Computed values

We ran r²SCAN on Ba8PtO2 (space group C2/m) (remark: the magnetic order is undecided) and found that its largest atom-resolved magnetic moment is 0.02 μB, its saturation magnetization is 0.01 T and its spin polarization ratio at the Fermi energy (absolute value) is 5 %. We ran r²SCAN on Gd12Ta3SbO28 (space group C2/m) (remark: the magnetic order is undecided) and found that its largest atom-resolved magnetic moment is 6.88 μB, its saturation magnetization is 0.55 T and its min(E_non-FM) − EFM is -3 meV per magnetic atom.